Simulation summary

Compound	Case	Method	Remark	Arrhenius activation energy of molecular desorption at 250 °C [eV]	log10 of the molecular desorption rate constant in s⁻¹ at 150 °C	log10 of the molecular desorption rate constant in s⁻¹ at 250 °C	log10 of the molecular desorption rate constant in s⁻¹ at 350 °C
amorphous Al2O3 with 7.2 OH/nm²	bis(ethylcyclopentadienyl)ruthenium adsorbed on a full inhibitor layer of ethanol (bound by EtOH + OH* → C2H5O* + H2O; 5.4 per nm²), 1.11 nm² cell	transition-state theory on optB88-vdW//r2SCAN+rVV10	not checked against measurements; one patch of a glass that a learned potential made; the slab has a lower form; with estimated vibrations	0.89	7.7	9.7	11.1
W(110) (clean surface)	dichlorobis(cyclopentadienyl)hafnium adsorbed on a full inhibitor layer of butanethiol (bound by BuSH → C4H9* + S* + ½ H2; 2.7 per nm²), 1.48 nm² cell	transition-state theory on optB88-vdW//r2SCAN+rVV10	not checked against measurements; with estimated vibrations	0.93	6.6	8.7	10.1